Si vacancy with added 3 H near the interface of SiO2 on the polar faces of 4H-SiC, 0.7 Å into the 4H-SiC from interface 1, the Si face, (0001), of 4H-SiC against SiO2 / r2SCAN (remark: one site in one model; the defect moves or rebonds away from this site; includes a wider rearrangement of the stack; not checked against measurements) / EB (positive = exothermic binding) from 3 atomic H, same charge +1 on both sides of the reaction 9.61 eV / EB (positive = exothermic binding) from 3 atomic H, same charge 0 on both sides of the reaction 11.71 eV / binding energy (positive if bound) relative to 3 free H atoms (Fermi level at the VBM of 4H-SiC) 9.24 eV / binding energy (positive if bound) relative to 3 free H atoms (Fermi level at mid-gap of 4H-SiC) 11.21 eV